First-principles data

Calculations on Mg on Si's site next to P on Si's site in α-quartz SiO2 (P3221) (charge 0, spin 1/2, about C1 symmetry, nucleus: O with 1 Si at 1.56 Å and 1 Mg at 1.83 Å, 3.05 Å from the atom with the most spin) with r2SCAN on HSE06 geometries (remark: HSE06, which gave the structure, may spread the hole too far) yield a quadrupolar coupling constant χ of oxygen-17 of -1.85 MHz and a ∫(ρ↑ − ρ↓) dV over the atom's Voronoi cell of 0.078 electrons.
Calculations on the Ru interstitial in monoclinic hafnium oxide (charge +1, spin 1/2, about Ci symmetry, nucleus: O with 4 Hf at 2.15 to 2.28 Å, 2.67 Å from the atom with the most spin, mean of 2 alike) with DFT-HSE06 (remark: the sign means little, as η is near 1) yield a quadrupolar coupling constant χ of oxygen-17 of 1.12 MHz and a η$_{EFG}$ of 0.91.
With r2SCAN on HSE06 geometries, we obtain for the H interstitial paired with the H interstitial in sapphire (alumina) (charge -1, spin 1/2, about C1 symmetry, nucleus: O with 4 Al at 1.86 to 2.11 Å and 1 H at 2.02 Å, 2.02 Å from the atom with the most spin) (remark: this charge is never the stable one) a quadrupolar coupling constant χ of oxygen-17 of 1.94 MHz and a ∫(ρ↑ − ρ↓) dV over the atom's Voronoi cell of 0.060 electrons.